Simulation summary

Compound, Symmetry, System, Method, Calculated band gap E_g in the photovoltaic cell [eV]
cadmium germanium nitride (CdGeN₂), "Pna2₁, #33", -, "HSE06, with r2SCAN's spin-orbit correction", 2.31
MgCd₂Ge₃P₆, "I-42d, #122", "light: 520, lifetime: 1, gap: HSE06, bands: semilocal", "HSE06, with r2SCAN's spin-orbit correction", 2.01